First-principles data

KNbO2S (space group P4mm); GGA-PBEsol (remark: doubtful: it includes the strain energy of another functional's geometry); enthalpy of formation -2.02 eV/atom
ordered Ba0.5Sr0.5HfO3 (space group P4/mmm), under biaxial strain of +0.8% in the (110) plane; RPBE; average volume per atom 15.0 Å^3/atom